3C-SiC(110) slab, 10.8 Å film, hydrogen-capped | AM05 (remark: doubtful: it includes the strain energy of another functional's geometry) | γ (relative to bulk and molecular H2) -0.025 J/m2
Mn3Sn(0001) slab (space group P63/mmc), 4.3 Å film | r²SCAN | total magnetic moment per atom 2.95 μB/atom
Cs2O(11-20) slab (space group R-3m), 6.4 Å film | r²SCAN | conduction band minimum below the vacuum level 1.28 eV; vs experiment: Cs2O (R-3m): electron affinity 0.6 eV (n-type)
YFe3 (space group R-3m), Co substituting for Fe (CoFe) (site 1 of 3), 11.1% Co | rSCAN | density of states within about 0.4 eV of the Fermi energy 0.678 states/eV per atom | spin polarization ratio near the Fermi energy -48.99 % | total magnetization of the cell 18 Bohr magnetons | largest single-site spin moment (m_max) 2.548 Bohr magnetons
Mg6Sb3As (space group R-3m) | PET-OMat-S (machine-learned potential) | K0 39 GPa
c-Si(111) slab, 15.8 Å film, hydrogen-capped | r²SCAN | conduction band minimum below the vacuum level 3.77 eV
GeSiO4 (space group Cmmm) | DFT-LDA | computed energy band gap 2.60 eV
In2Ga3AsN4 (space group P1) | r²SCAN | computed largest gap near EF 0.604 eV | computed energy of the lowest unoccupied state relative to the highest occupied state 0.604 eV
Zn3S2Se (space group R3), Al substituting for Zn (site 4 of 4), 1 in 12 | SevenNet-0 (machine-learned potential) | substitution energy -0.22 eV
zinc blende AlP(110) slab (space group F-43m), 11.7 Å film | GGA-PBE | computed energy band gap 1.29 eV; vs experiment: bulk AlP (F-43m): band gap 2.45 eV (300 K, indirect)
Ga3PO7 (space group R3m), neutral missing Ga atom (VGa), 33-atom cell | PBE+D3(BJ) | total magnetization of the cell 3 Bohr magnetons | largest single-site spin moment (m_max) 0.780 Bohr magnetons
WAs2(100) slab (space group C2/m), 15.8 Å film | GGA-PBEsol | density of states within about 0.2 eV of the Fermi energy 0.562 states/eV per atom
MgTaNbO6(100) slab (space group P-421m), 4.7 Å film | r²SCAN | surface energy 1.12 J/m2
ZrO2 (space group P42/nmc), Nb substituting for Zr (NbZr), under -0.5% of biaxial strain in the (001) plane, 12.5% Nb | GGA-PBEsol (remark: doubtful) | largest single-site spin moment (m_max) 0.709 Bohr magnetons
D022 NbPd3 (space group I4/mmm), neutral missing Pd atom (VPd) (site 1 of 2), 36-atom cell | GGA-PBEsol | density of states within about 0.4 eV of the Fermi energy 0.509 states/eV per atom
Sn2S3Se (space group Imm2), neutral missing S atom (VS) (site 2 of 3), 24-atom cell, from the pure elements | PET-OMat-S (machine-learned potential) | E_form 1.33 eV
SnSi4C3Ge2(100) slab (space group I-4m2), 6.9 Å film | GGA-PBEsol | surface energy 1.25 J/m2
In3GaS6 (space group R3), neutral In interstitial, 30-atom cell, from the pure elements | DFT-LDA (remark: doubtful: it includes the strain energy of another functional's geometry) | E_form 0.89 eV
KLi2PS4 (space group I-42m), (100) surface, 13.0 Å film | PET-OMat-S (machine-learned potential) | surface energy 0.23 J/m2
K2TaSbO6 (space group P4/mmm), N substituting for O (NO) (next to 1 Sb and 1 Ta), 16.7% N | r²SCAN | total magnetization of the cell 1 Bohr magnetons
LaTaO4 (space group C2/c), neutral Li interstitial defect (Li_i), 24-atom cell, from the pure elements | SevenNet-l3i5 (machine-learned potential) | E_form 0.79 eV
TaMo3S6Se2 (space group Pm), neutral S vacancy (site 5 of 6), 24-atom cell | GFN1-xTB (tight binding) | density of states within about 0.4 eV of the Fermi energy 0.372 states/eV per atom
rutile IrO2(100) slab, 9.1 Å film | BLYP | surface energy 1.84 J/m2
BaSrF4 (space group R-3m) | GGA-PBE | lowest zone-center optical phonon frequency (negative if imaginary) 76.11 cm⁻¹